Calculated properties

At the MS-B86bl level, a neutral Nb vacancy (V<sub>Nb</sub>) in Nb<sub>2</sub>Al (space group I4/mcm, No. 140) (24 atoms/cell) shows a density of electronic states g(E) within roughly 0.4 eV on either side of the Fermi level of 0.755 states/eV per atom.